Calculated properties

Q: What does HSE06 hybrid DFT give for an Y substitutional on Al in ordered Ga₀.₂₅Al₀.₇₅P (#215) (alloy with an ordered atomic arrangement)?
A: The distance from the Y atom to its nearest neighbour, P (charge 0) is 2.64 Å and the displacement of the Y atom from the lattice site (charge 0) is 0.03 Å.